cyclo[CH(SiCl)CHCHCHCH]* ⟶ (Cp)* + SiCl* on CoSi$_{2}$(110) with mixed Co/Si termination by harmonic transition-state theory on rev-vdW-DF2 (remark: this method missed its lab check on barriers) → log10 of the forward rate constant in s⁻¹ at 200 °C 6.3, log10 of the forward rate constant in s⁻¹ at 300 °C 7.7, log10 of the forward rate constant in s⁻¹ at 400 °C 8.7, log10 of the backward rate constant in site⁻¹ s⁻¹ at 300 °C and unit coverages 4.2
pristine RuAl(110), surface Ru atom (bonded to 6 Al and 4 Ru, and to S of the adsorbate; 0.1 Å above the adsorbate-free surface's top heavy atom) beside reacted BuSH (split into C4H9S (on Ru) and H (on Ru)), surface coverage 1.00 nm⁻² by PBEsol ΔSCF on r2SCAN+rVV10 geometries (remark: its lab check passed, but had no case like this; other products may be lower) → Ru 3d5/2 BE shift from the substrate signal 0.29 eV
amorphous SiO$_{2}$ surface bearing 4.1 OH groups per nm², reaction [C5H13O2Si]* + Ru(tmm)(CO)3 → [C5H13O2Si]Ru(tmm)(CO)2* + CO (Ru(tmm)(CO)3 = tricarbonyl(trimethylenemethane)ruthenium) at a full inhibitor layer of trimethoxy(propyl)silane (bound by Si(nPr)(OMe)3 + H* → SiC5H13O2* + CH4O; 2.8 per nm²), A = 1.45 nm² per cell by HSE06-D3(BJ)//r2SCAN+rVV10 (remark: not checked against measurements; one patch of a glass that a learned potential made; the separated products may be too high; the slab has a lower form) → ΔE$_{r}$ for non-interacting reactants going to non-interacting products 1.36 eV
β-Si$_{3}$N$_{4}$, Au substituting for Si (Au$_{\mathrm{Si}}$), charge state +1, total spin 1, approximate point group C1 by PBEsol on HSE06 geometries → net spin magnetization summed over all Au sites 0.35 electrons, net spin magnetization summed over all N sites 1.58 electrons, net spin magnetization summed over all Si sites 0.07 electrons
the gas-phase dissociation ZrF4(CO) → ZrF4 + CO by r2SCAN-D4//ωB97X-D3(BJ) (remark: not checked against measurements) → BDE at 0 K 0.29 eV
gas-phase reaction HfCl3(NEtMe) → HfCl3(NHMe) + C2H4 by CCSD(T)//PBE0-D3(BJ) (remark: not checked against measurements) → heat of reaction at 298 K (ΔH, negative if exothermic) 85.0 kJ mol⁻¹
Si dangling bond (backed by three O) with added Cl near the interface of SiO2 on Si(110), depth in a-SiO$_{2}$ = 4.3 Å, relative to interface 2 by DFT (r2SCAN) (remark: one site in one model; the site was built around H, so may be tight; a lower structure may be missing; not checked against measurements) → detachment energy of chlorine as a free atom, with the charge state staying at 0 4.82 eV, E$_{b}$ vs. free Cl atom (E$_{F}$ = E$_{V}$ of Si, positive if bound) 4.28 eV, E$_{b}$ vs. free Cl atom (E$_{F}$ at Si midgap, positive if bound) 4.66 eV, Cl binding energy with respect to the isolated atom, Fermi energy at the conduction-band edge of Si (positive if binding is favourable) 4.82 eV
α-Al$_{2}$O$_{3}$ (space group No. 167), defect pair of Cl substituting for O and an Al vacancy (Cl$_{\mathrm{O}}$–V$_{\mathrm{Al}}$), charge -1, spin 1/2, about C1 symmetry, nucleus: Al with 6 O at 1.76 to 2.08 Å, 1.95 Å from the atom with the most spin by PBEsol on HSE06 geometries → e²qQ/h of ²⁷Al -4.63 MHz, site spin magnetisation (Voronoi-cell integration) -0.003 electrons
WCl$_{5}$ adsorbed on a bare NiSi(010) slab, Pnma convention with the shortest lattice constant along b, molecular adsorbate, areal density 0.89 nm⁻² by r2SCAN+rVV10 (remark: the thin slab distorts; the surface is metastable, as it has a lower form; at best metastable, as a reacted form is lower in r2SCAN+rVV10) → adsorbate net charge from Bader analysis -1.51 e, ΔWF on adsorption 0.62 eV, modulus of the adsorbate's Hirshfeld-projected spin magnetic moment 1.73 Bohr magnetons
second transition state in the aqueous cleavage of the Si-N bond of Si(CH3)(OH)2-NHSiH3 (a cluster model of SiCN) by acid hydrolysis with H3O⁺, 3 further explicit waters, etchant at 1 mol/L, associative path; at this point: Si-N breaks and H transfer by ωB97M-V/SMD//B3LYP-D4 → Wiberg bond index of the Si–N bond to the leaving group 0.35, net atomic charge of the silicon centre from intrinsic atomic orbitals 1.76 e, IAO-derived partial atomic charge on the N being displaced -0.94 e
Ta(C$_{2}$H$_{5}$)I$_{4}$(ads) on Al$_{3}$Ta(110) with Al termination by r2SCAN+rVV10//rev-vdW-DF2 (remark: the same calculation in rev-vdW-DF2 missed its lab check) → formation energy relative to Ta(s), CH$_{4}$(g), HI(g) and H$_{2}$(g) -3.66 eV
Fe(CO)$_{4}$⁻ formation from gaseous Fe(C$_{2}$H$_{4}$)(CO)$_{4}$ by electron-induced dipolar dissociation with loss of C$_{2}$H$_{4}$⁺ by B2GP-PLYP-D3(BJ)//ωB97X-D3(BJ) (remark: not checked against measurements; the double hybrid and the other functionals disagree; spin-contaminated) → thermochemical threshold E$_{th}$(0 K) 10.80 eV
asymmetric ($\bar{7}$ $\bar{3}$ 2)/(1 $\bar{3}$ 2) grain boundary with 83° misorientation in θ-CuAl$_{2}$ by DFT (r2SCAN) (remark: not checked against measurements) → grain boundary energy 0.34 J m⁻²
rearranged, initially bare monoclinic HfO$_{2}$(001) surface at an adsorbed HF coverage of 11.4 nm⁻², surface area of 1.05 nm² per cell by RPBE//r2SCAN+rVV10 (remark: a rebuilt layer, which a real surface needn't reach) → change in the vacuum level from the unmodified surface, with potentials aligned deep in the slab -0.98 eV
electron-impact ion-pair formation from gas-phase TiCl$_{3}$(OCH$_{2}$CF$_{3}$) yielding TiCl$_{3}$⁻ and rearranged OCH$_{2}$CF$_{3}$⁺ by B2GP-PLYP-D3(BJ)//ωB97X-D3(BJ) (remark: not checked against measurements) → thermochemical threshold E$_{th}$(0 K) 10.04 eV
zinc-blende Ge$_{0.5}$Si$_{0.5}$, Ba substituting for Ge (Ba$_{\mathrm{Ge}}$) by r2SCAN with HSE06 band edges (remark: not converged with the cell's size) → ZPL of the conduction-band-to-defect transition (initial charge state 0) 0.55 eV, structural relaxation energy after a defect of charge 0 captures an electron 0.14 eV, mean phonon energy of the q → q − 1 electron-capture transition with q = 0 24 meV, classical nonradiative multiphonon (NMP) barrier for electron capture in charge state 0 0.32 eV, emission FWHM at room temperature for electron capture in charge state 0 0.20 eV
the reaction CH2F2* → CHF2* + H* on Rh(111) by RPBE//rev-vdW-DF2 → transition-state energy referenced to the vapor-phase reactant 1.04 eV
Zr–Tc pair (neutral atoms, isolated), lowest electronic state found, head-on collision, vs. center-of-mass energy by scalar-relativistic PBE0 (remark: not checked against measurements) → distance of closest approach at 1000 eV 0.665 Å, distance of closest approach at 3000 eV 0.4726 Å
gaseous SbBr2 by PBE0-D3(BJ) → magnitude of the dipole moment 2.07 D, energy of the highest-lying occupied molecular orbital -6.27 eV, theoretical ΔE$_{HOMO}$-LUMO 2.88 eV, zero-point correction 3.6 kJ mol⁻¹, absolute entropy at 298 K (standard state) 331 J/(mol K), harmonic vibrational frequency of the most intense IR band 255 cm-1
pristine Mo(110), Hf atom (in C10H9ClHf; bonded to 10 C and Cl, and to 3 Mo of the surface) of reacted HfCp2Cl2 (split into C10H9ClHf (on Mo), H (on Mo) and Cl (on Mo)), surface coverage 0.89 nm⁻² by r2SCAN on r2SCAN+rVV10 geometries (remark: other products may be lower) → ground-state partial charge on Hf from Bader analysis 1.73 e, final-state Bader charge of Hf, including the core-hole charge 1.34 e, core-hole-induced increase in the adsorbate's Bader electron count (overestimates CT) 1.17
Si (space group No. 227), boron interstitial at the 90° Shockley partial, Burgers vector 1/6⟨112⟩, line along ⟨110⟩, glide plane (111), core structure: glide set, with the double-period reconstruction, one defect per 15.4 Å of line by DFT (r2SCAN) (remark: this method missed its lab check; the core shifts or is rebuilt, so it depends on the defects' spacing) → binding energy to the dislocation (positive = attractive) for a mid-gap Fermi level, charge state 0 at the core and +1 in the bulk 2.01 eV, dislocation binding energy of the defect with charge 0, positive if attractive 2.31 eV, dislocation binding energy of the defect with charge -1, positive if attractive 2.37 eV
Ne–Cl pair (neutral atoms, isolated), pair energy minus the sum of the isolated-atom energies, lowest state found by scalar-relativistic PBE0 (remark: not checked against measurements) → potential energy of interaction with the atoms 0.9 Å apart 56.75 eV, potential energy of interaction with the atoms 1 Å apart 36.68 eV, potential energy of interaction with the atoms 1.1 Å apart 24.77 eV, potential energy of interaction with the atoms 1.2 Å apart 17.37 eV, potential energy of interaction with the atoms 1.3 Å apart 12.41 eV, potential energy of interaction with the atoms 1.4 Å apart 8.824 eV
bare Pt(111) surface, one impact of a neutral 6.8 eV Xe atom, target at 0 K, bombarded at 30° to the normal, line of incidence 1.38 and 1.86 Å from two Pt atoms in the top surface plane, depth zero at the highest host atom, negative on the vacuum side by r2SCAN molecular dynamics (remark: one trajectory, not a mean) → ΔE$_{pot}$(t = 1.3 fs) -0.06 eV, ΔE$_{pot}$(t = 24 fs) -0.11 eV, ΔE$_{pot}$(t = 44.4 fs) -0.09 eV, ΔE$_{pot}$(t = 65 fs) 0.31 eV, ΔE$_{pot}$(t = 87.6 fs) 2.76 eV, ΔE$_{pot}$(t = 93.2 fs) 3.15 eV
tetragonal (P42/nmc) ZrO2 with Al on 6.25% of the cation sites and compensating vacancies on 1.56% of the O sites, clamped to the polar phase's (001) plane at -1% biaxial strain, in its own lowest orientation, one quasi-random Zr30Al2O63 cell by HSE06 on r2SCAN+rVV10 geometries (remark: not checked against measurements) → highest occupied energy level vs. that of the ferroelectric Pca2_1 film, aligned on the anions -0.18 eV, lowest unoccupied level relative to that of the polar Pca21 film, aligned at the anions 0.08 eV